DFT results

| crystal | symmetry | case | functional | remark | result |
|---|---|---|---|---|---|
| C$_{6}$Ta$_{2}$Ti$_{2}$VZr | P3m1 | -3% biaxial strain in the (0001) plane | PBE | doubtful: it includes the strain energy of another functional's geometry | E$_{strained}$ − E$_{unstrained}$ 59.59 meV/atom |
| beta-Ti3Au | Pm-3n | +2% biaxial strain in the (001) plane | PET-MAD-S 1.6 (machine-learned potential) | - | E$_{strained}$ − E$_{unstrained}$ 10.94 meV/atom; mean in-plane stress σ$_{∥}$ (positive = tensile) 5.159 GPa |
| LaYGa2O6 | R32 | -1% uniaxial strain along [0001] | PBEsol | - | E$_{strained}$ − E$_{unstrained}$ 0.968 meV/atom; uniaxial tensile stress (negative in compression) -2.535 GPa |
| cotunnite hafnia | Pnma | -2% biaxial strain in the (010) plane | PBE | - | E$_{strained}$ − E$_{unstrained}$ 12.72 meV/atom; mean in-plane stress σ$_{∥}$ (positive = tensile) -10.10 GPa |
| Ge$_{3}$Si$_{5}$ | Pmm2 | +3% biaxial strain in the (001) plane | AM05 | doubtful | E$_{strained}$ − E$_{unstrained}$ 16.93 meV/atom |
| AlAsGaP | P3m1 | -1% biaxial strain in the (0001) plane | GFN1-xTB (tight binding) | - | E$_{strained}$ − E$_{unstrained}$ 1.960 meV/atom; mean in-plane stress σ$_{∥}$ (positive = tensile) -1.448 GPa |
| Fe4Co | Fmmm | +2% uniaxial strain along [010] | MEAM (force field) | - | E$_{strained}$ − E$_{unstrained}$ 3.134 meV/atom; uniaxial tensile stress (negative in compression) 4.349 GPa |
| SnCSi6 | P-42m | -1.5% biaxial strain in the (001) plane, other dimensions held | PBE | - | E$_{strained}$ − E$_{unstrained}$ 5.971 meV/atom; mean in-plane stress σ$_{∥}$ (positive = tensile) -3.352 GPa |
| ZnS (zinc sulphide) | P6$_{3}$mc | +1.6% biaxial strain in the (0001) plane, other dimensions held | PET-MAD-S 1.6+D3(BJ) (machine-learned potential) | - | E$_{strained}$ − E$_{unstrained}$ 5.576 meV/atom; mean in-plane stress σ$_{∥}$ (positive = tensile) 2.800 GPa |
| O$_{5}$TiW | Pmn2$_{1}$ | +1.2% biaxial strain in the (001) plane | r²SCAN | - | E$_{strained}$ − E$_{unstrained}$ 2.832 meV/atom; mean in-plane stress σ$_{∥}$ (positive = tensile) 3.041 GPa |
| Ru4GeSi3 | R3 | -1.5% biaxial strain in the (0001) plane | PBEsol | - | E$_{strained}$ − E$_{unstrained}$ 8.557 meV/atom; mean in-plane stress σ$_{∥}$ (positive = tensile) -7.025 GPa |
| GaInN$_{4}$Y$_{2}$ | P$\bar{4}$2m | -1.5% biaxial strain in the (100) plane | PBE | - | E$_{strained}$ − E$_{unstrained}$ 2.579 meV/atom; mean in-plane stress σ$_{∥}$ (positive = tensile) -1.732 GPa |
| Si$_{4}$TiZr | C2/m | +1.6% biaxial strain in the (100) plane | PET-MAD-S 1.6 (machine-learned potential) | - | E$_{strained}$ − E$_{unstrained}$ 6.692 meV/atom; mean in-plane stress σ$_{∥}$ (positive = tensile) 4.200 GPa |
| GeO$_{4}$Sn | I4$_{1}$md | +3% biaxial strain in the (001) plane | rigid-ion Morse (force field) | - | E$_{strained}$ − E$_{unstrained}$ 24.17 meV/atom; mean in-plane stress σ$_{∥}$ (positive = tensile) 11.25 GPa |
| Hf4Zr3N7 | R-3m | -1% uniaxial strain along [0001] | MACE-MPA-0 (machine-learned potential) | - | E$_{strained}$ − E$_{unstrained}$ 1.020 meV/atom; uniaxial tensile stress (negative in compression) -2.764 GPa |
| N$_{5}$Sc$_{4}$Y | I4/m | +2% biaxial strain in the (110) plane | PBEsol | - | E$_{strained}$ − E$_{unstrained}$ 12.45 meV/atom; mean in-plane stress σ$_{∥}$ (positive = tensile) 8.130 GPa |
| FeNNi | P4/mmm | +1.5% biaxial strain in the (001) plane, other dimensions held | PET-OMat-S (machine-learned potential) | - | E$_{strained}$ − E$_{unstrained}$ 6.344 meV/atom; mean in-plane stress σ$_{∥}$ (positive = tensile) 6.856 GPa |
| Ge$_{5}$Si$_{3}$ | P3m1 | -0.8% uniaxial strain along [11-20] | GFN1-xTB (tight binding) | - | E$_{strained}$ − E$_{unstrained}$ 0.525 meV/atom; uniaxial tensile stress (negative in compression) -0.873 GPa |
| SiSn$_{3}$ | P$\bar{4}$m2 | -4.5% biaxial strain in the (100) plane | PBE | - | E$_{strained}$ − E$_{unstrained}$ 37.23 meV/atom; mean in-plane stress σ$_{∥}$ (positive = tensile) -4.178 GPa |
| TeSe3 | P4/mmm | +0.8% uniaxial strain along [001] | PET-OMAD-S (machine-learned potential) | - | E$_{strained}$ − E$_{unstrained}$ 0.499 meV/atom; uniaxial tensile stress (negative in compression) 0.858 GPa |
| HfZrNbN3 | I4mm | -0.8% biaxial strain in the (001) plane | SevenNet-l3i5 (machine-learned potential) | - | E$_{strained}$ − E$_{unstrained}$ 2.532 meV/atom; mean in-plane stress σ$_{∥}$ (positive = tensile) -4.421 GPa |
| Al$_{4}$CaSi$_{4}$Sr | P2/m | -3% biaxial strain in the (001) plane, other dimensions held | RPBE | - | E$_{strained}$ − E$_{unstrained}$ 21.92 meV/atom; mean in-plane stress σ$_{∥}$ (positive = tensile) -5.619 GPa |
| MoSe$_{8}$W$_{3}$ | Pmm2 | -1% biaxial strain in the (010) plane | GFN1-xTB (tight binding) | - | E$_{strained}$ − E$_{unstrained}$ 2.214 meV/atom; mean in-plane stress σ$_{∥}$ (positive = tensile) -1.927 GPa |
| Ca$_{2}$H$_{3}$O$_{6}$P | P$\bar{6}$2m | +3.6% uniaxial strain along [0001] | LDA | - | E$_{strained}$ − E$_{unstrained}$ 4.224 meV/atom; uniaxial tensile stress (negative in compression) 3.819 GPa |
| gamma-CuTi | - | +1.6% uniaxial strain along [100] | EAM (force field) | - | E$_{strained}$ − E$_{unstrained}$ 0.150 meV/atom; uniaxial tensile stress (negative in compression) 0.236 GPa |
| CN$_{5}$Zr$_{6}$ | P2/m | +3.6% uniaxial strain along [100] | PET-OMat-S (machine-learned potential) | - | E$_{strained}$ − E$_{unstrained}$ 15.51 meV/atom; uniaxial tensile stress (negative in compression) 11.25 GPa |
| Rb4HCl3 | P4/mmm | -0.5% biaxial strain in the (100) plane | PBEsol | - | E$_{strained}$ − E$_{unstrained}$ 0.245 meV/atom; mean in-plane stress σ$_{∥}$ (positive = tensile) -0.145 GPa |
| HfO$_{6}$Sr$_{2}$Ti | I4/m | +2.4% biaxial strain in the (001) plane | PET-OMat-S (machine-learned potential) | - | E$_{strained}$ − E$_{unstrained}$ 13.06 meV/atom; mean in-plane stress σ$_{∥}$ (positive = tensile) 6.477 GPa |
| AlGa$_{4}$N$_{6}$Sc | Cm | -1.2% uniaxial strain along [001] | PBE | - | E$_{strained}$ − E$_{unstrained}$ 1.141 meV/atom; uniaxial tensile stress (negative in compression) -2.494 GPa |
| Al$_{2}$GaN$_{3}$ | P3m1 | +4.5% shear strain between [11-20] and [1-100] | r²SCAN | - | E$_{strained}$ − E$_{unstrained}$ 9.843 meV/atom; shearing stress 6.420 GPa |
| Mo$_{3}$W$_{2}$ | C2/m | +2% uniaxial strain along [001] | EAM (force field) | - | E$_{strained}$ − E$_{unstrained}$ 6.271 meV/atom; uniaxial tensile stress (negative in compression) 6.225 GPa |
| InLiO | P4/mmm | +1.5% biaxial strain in the (001) plane | MACE-MPA-0 (machine-learned potential) | - | E$_{strained}$ − E$_{unstrained}$ 2.440 meV/atom; mean in-plane stress σ$_{∥}$ (positive = tensile) 1.838 GPa |